DFT results

compound & space group & method & lowest optical phonon frequency at Γ (imaginary shown as negative) [cm^-1] & average high-frequency dielectric constant & long-wavelength refractive index n∞ averaged over polarisation directions & signed birefringence (nε − nω) & experiment \\
\hline
cubic BaTiO3 & Pm-3m & DFT (PBEsol) & -186.4 & 6.727 & 2.594 & 0.000 & refractive index 2.4 (cubic perovskite, single crystal, paraelectric phase); BaTiO3 (P4mm): electronic permittivity 5.76 (square of refractive index), size of the birefringence 0.07 (single crystal) \\